* polar Pca2₁ phase of ZrO2 with 6.25 cat.% Ge, clamped to the polar phase's (111) plane at +1% biaxial strain, in its own lowest orientation, one quasi-random Zr30Ge2O64 cell: r2SCAN+rVV10 average Bader charge of Ge 2.52 e, average Bader charge of Zr 2.69 e, average Bader charge of O -1.34 e